Calculated properties

DFT-PBE run on BaTe2 (I4/mmm) finished: ρ = 5.03 g/cc, energy relative to competing phases = 95 meV per atom, atomisation energy per atom = 3.36 eV/atom
r2SCAN+rVV10 run on α-zinc metaphosphate finished: calculated E_g = 5.71 eV
DFT-r2SCAN run on nickel zirconium tin sulfide Ni2ZrSnS6 (No. 146) finished: formation energy per atom = -0.80 eV/atom
r2SCAN+rVV10 run on TlReCl6 (C2/c) finished: ρ = 5.10 g/cc, energy relative to competing phases = -2 meV per atom, atomisation energy per atom = 3.29 eV/atom, density of states at the Fermi energy = 0.57 per eV per atom
DFT-r2SCAN run on intermetallic YCuAl3 (No. 107) finished: mean atomic volume = 18.1 Å³ per atom
r2SCAN+D3 run on CuSc2S3Cl (R-3m) finished: mean atomic volume = 20.4 Å³ per atom
r2SCAN+rVV10 run on LuCl2F (P63/mmc) finished: mean atomic volume = 20.4 Å³ per atom
DFT-HSE06 run on lead scandium fluoride PbScF5 (No. 129) finished: calculated E_g = 6.61 eV